First-principles data

Calculations on Cl on Te's site next to P on Te's site in zinc-blende CdTe (F-43m) (charge 0, Cs symmetry, local vibrational mode: the 2nd highest of 4) with r²SCAN yield a fraction of the mode's kinetic energy localized on the defect's P atom of 0.88, a kinetic energy fraction of the mode localized on the larger contributor of the 2 Cd neighbors at 2.51 Å from the defect P of 0.06, a fraction of the mode's kinetic energy on a Cd atom 2.51 Å from the defect's P atom (smaller fraction of 2 such atoms) of 0.06 and a displacement angle θ relative to ⟨110⟩ (defect P) of 0 °.

Calculations on Cl on Se's site next to P on Se's site in 2H-WSe2 (P63/mmc) (2H polytype, at the measured lattice, charge 0, C3v symmetry, local vibrational mode: the 2nd highest of 2, 2-fold degenerate) with r²SCAN yield a fraction of the mode's kinetic energy localized on the defect's P atom of 0.87, a fraction of the mode's kinetic energy on a W atom 2.43 Å from the defect's P atom (largest fraction among 3 such atoms) of 0.04, a mode KE fraction on one W at 2.43 Å from defect P (2nd highest of 3 values) of 0.04 and a fraction of the mode's kinetic energy on a W atom 2.43 Å from the defect's P atom (3rd largest fraction among 3 such atoms) of 0.03.

With r²SCAN, we obtain for substitutional In complexed with substitutional C in diamond-cubic Ge (at the measured lattice, charge -1, C3v symmetry, local vibrational mode: the highest of 2, 2-fold degenerate) a fraction of the mode's kinetic energy localized on the defect's C atom of 0.93, a fraction of the mode's kinetic energy on a Ge atom 2.06 Å from the defect's C atom (largest fraction among 3 such atoms) of 0.02, a mode KE fraction on one Ge at 2.06 Å from defect C (2nd highest of 3 values) of 0.02 and a fraction of the mode's kinetic energy on a Ge atom 2.06 Å from the defect's C atom (3rd largest fraction among 3 such atoms) of 0.02.

Calculations on Fe substituting for Ga complexed with B substituting for Ga in α-GaN (charge 0, C1 symmetry, local vibrational mode: the 4th highest of 7, mostly of atoms other than the defect's B, in a phonon gap) with r²SCAN yield a modal KE fraction (N neighbour, 1.65 Å from defect B) of 0.37, a modal KE fraction (N neighbour, 1.66 Å from defect B) of 0.23, a modal KE fraction (N neighbour, 1.67 Å from defect B) of 0.11, a modal KE fraction (N neighbour, 1.68 Å from defect B) of 0.10 and a kinetic energy fraction of the mode localized on a Fe atom near the defect of 0.02.

With r²SCAN, we obtain for a C-on-Si antisite complexed with B substituting for Si in zinc-blende SiC (3C polytype, charge +1, Cs symmetry, local vibrational mode: the 2nd highest of 6, mostly of atoms other than the defect's C and B, in a phonon gap) (remark: the structure may be metastable in r2SCAN) a fraction of the mode's kinetic energy on one C atom 1.63 Å from the defect C (larger fraction of 2 such atoms) of 0.33, an E<sub>kin</sub>(atom)/E<sub>kin</sub>(mode) for C at 1.63 Å from the defect C (smaller ratio of 2 such atoms) of 0.32 and a fraction of the mode's kinetic energy localized on the defect's C atom of 0.03.

With r²SCAN, we obtain for a Hf vacancy defect complexed with a Si-on-Hf antisite in zircon-type HfSiO<sub>4</sub> (charge -4, C2 symmetry, local vibrational mode: the 3rd highest of 3 found about its light atoms, in a phonon gap) a fraction of the mode's kinetic energy localized on the defect's Si atom of 0.27, a kinetic energy distribution (KED) fraction for the more strongly contributing of 2 O atoms located 1.67 Å from the defect Si of 0.15, a fraction of the mode's kinetic energy on an O atom 1.67 Å from the defect's Si (smaller fraction of 2 such atoms) of 0.15, a mode kinetic energy fraction on the larger contributor of 2 nearby Si atoms of 0.11, a modal KE fraction (nearby Si, lower value of 2) of 0.10 and an angle between the c axis and the displacement of the defect Si atom of 87 °.

Calculations on C on P's site next to a vacancy of P in zinc-blende InP (F-43m) (charge 0, C1 symmetry, local vibrational mode: the 3rd highest of 3, mainly a stretch of In-C) with r²SCAN yield a fraction of the mode's kinetic energy localized on the defect's C atom of 0.95, a modal KE fraction (In neighbour, 2.27 Å from defect C) of 0.03 and a displacement angle θ relative to ⟨111⟩ (defect C) of 13 °.

Calculations on Cl substituting for O complexed with C substituting for Al in sapphire (Al<sub>2</sub>O<sub>3</sub>) (charge 0, C1 symmetry, local vibrational mode: the 2nd highest of 2, an asymmetric O-C-O stretch) with r²SCAN yield a fraction of the mode's kinetic energy localized on the defect's C atom of 0.54, a modal KE fraction (O neighbour, 1.41 Å from defect C) of 0.18, a modal KE fraction (O neighbour, 1.38 Å from defect C) of 0.05 and an angle between the c axis and the displacement of the defect C atom of 71 °.

With r²SCAN, we obtain for N substituting for O complexed with N substituting for O in α-quartz GeO<sub>2</sub> (P3<sub>1</sub>21, #152) (charge +1, C1 symmetry, local vibrational mode: the 3rd highest of 5, in a phonon gap) a largest single-atom fractional contribution to the kinetic energy of the mode among 3 nearby oxygen atoms of 0.33, a normalized kinetic energy distribution (KED) weight of the O atom contributing 2nd most to the mode out of 3 nearby of 0.16, a fraction of the mode's kinetic energy on one of the two N atoms of the defect of 0.15, a modal KE fraction on the other defect N of 0.14, a kinetic energy distribution (KED) fraction for one germanium atom 1.96 Å from the defect's nitrogen of 0.05 and a fractional contribution of a nearby oxygen atom to the kinetic energy of the mode (3rd highest of 3 such contributions) of 0.04.

With r²SCAN, we obtain for Si substituting for In complexed with Mo substituting for In in bixbyite In<sub>2</sub>O<sub>3</sub> (Ia-3, #206) (charge +2, C1 symmetry, local vibrational mode: the 3rd highest of 4 found about its light atoms) a kinetic energy distribution (KED) fraction for the more strongly contributing of 2 O atoms located 1.70 Å from the defect Si of 0.39, a fraction of the mode's kinetic energy localized on the defect's Si atom of 0.32, a fraction of the mode's kinetic energy on an O atom 1.70 Å from the defect's Si (smaller fraction of 2 such atoms) of 0.20 and a displacement angle θ relative to ⟨100⟩ (defect Si) of 9 °.

With r²SCAN, we obtain for Al substituting for La in hexagonal La<sub>2</sub>O<sub>3</sub> (charge -1, Cs but nearly C3v symmetry, local vibrational mode: the 4th highest of 4, mainly a stretch of O-Al) a fraction of the mode's kinetic energy localized on the defect's Al atom of 0.33, a modal KE fraction (O neighbour, 1.81 Å from defect Al) of 0.28, a highest single-atom kinetic energy fraction of the mode among 3 O neighbors at 1.79 Å from the defect Al atom of 0.10, a proportion of the vibrational mode's kinetic energy carried by an O neighbour 1.79 Å away from the Al of the defect (2nd greatest share of 3 such neighbours) of 0.08, a fraction of the mode's kinetic energy on an O atom 1.79 Å from the defect's Al (3rd largest fraction among 3 such atoms) of 0.08 and an angle between the c axis and the displacement of the defect Al atom of 1 °.

Calculations on Sc on Zr's site next to Si on Zr's site in monoclinic ZrO2 (P21/c) (charge -1, C1 symmetry, local vibrational mode: the highest of 3) with r²SCAN yield a modal KE fraction (O neighbour, 1.64 Å from defect Si) of 0.41, a fraction of the mode's kinetic energy localized on the defect's Si atom of 0.35 and a modal KE fraction (O neighbour, 1.65 Å from defect Si) of 0.16.

Calculations on Al on Y's site next to Ge on Y's site in cubic Y2O3 (Ia-3) (charge -1, C1 symmetry, local vibrational mode: the 3rd highest of 3 found about its light atoms, mostly of atoms other than the defect's Al) with r²SCAN (remark: may lie within the host's longitudinal optical band) yield a modal KE fraction (O neighbour, 1.84 Å from defect Al) of 0.18, a mode kinetic energy fraction on the larger contributor of 2 nearby O atoms of 0.16, a modal KE fraction (nearby O, lower value of 2) of 0.10, a fraction of the mode's kinetic energy localized on the defect's Al atom of 0.08 and a modal KE fraction (O neighbour, 1.80 Å from defect Al) of 0.06.

Calculations on interstitial H complexed with Hf substituting for Al in rhombohedral AlLaO<sub>3</sub> (charge +1, C1 symmetry, local vibrational mode: the 4th highest of 4) with r²SCAN (remark: may depend on the cell's size and k-points) yield a fraction of the mode's kinetic energy localized on the defect's H atom of 0.37, a largest single-atom fractional contribution to the kinetic energy of the mode among 4 nearby oxygen atoms of 0.11, a modal KE fraction (O neighbour, 1.54 Å from defect H) of 0.10, a normalized kinetic energy distribution (KED) weight of the O atom contributing 2nd most to the mode out of 4 nearby of 0.09, a fractional contribution of a nearby oxygen atom to the kinetic energy of the mode (3rd highest of 4 such contributions) of 0.09 and a fractional contribution of a nearby oxygen atom to the kinetic energy of the mode (4th highest of 4 such contributions) of 0.09.

Calculations on interstitial H complexed with Li substituting for Ga in beta-Ga<sub>2</sub>O<sub>3</sub> (C2/m, #12) (charge 0, at a 4-fold site of Ga, C1 symmetry, local vibrational mode: the 2nd highest of 2, a bend or wag of H across its bond to O) with r²SCAN (remark: may lie within the host's longitudinal optical band) yield a fraction of the mode's kinetic energy localized on the defect's H atom of 0.83 and a fraction of the mode's kinetic energy localized on the defect's Li atom of 0.06.

Calculations on Si substituting for Zn complexed with Cu substituting for Zn in wurtzite ZnO (charge +2, C1 symmetry, local vibrational mode: the highest of 4, mainly a stretch of O-Si) with r²SCAN yield a modal KE fraction (O neighbour, 1.64 Å from defect Si) of 0.53, a fraction of the mode's kinetic energy localized on the defect's Si atom of 0.43 and an angle between the c axis and the displacement of the defect Si atom of 70 °.